DFT results

With r²SCAN+rVV10, we obtain for the etch step *InBr2 + HBr(g) → *InBr2-Br + H (on 1 Br) (HBr splitting its H-Br bond; once the site has reacted with 2 HBr) on bare (110)-oriented InAs substrate (1.57 nm² surface cell) (remark: the reference surface relaxed to a lower form; the saddle covers only a later part of the step; the site starts with other ligands than the equation's) a In-Br distance at the transition state (a bond that the reaction forms) of 2.85 Å and a Br-H distance at the transition state (a bond that the reaction breaks) of 1.56 Å.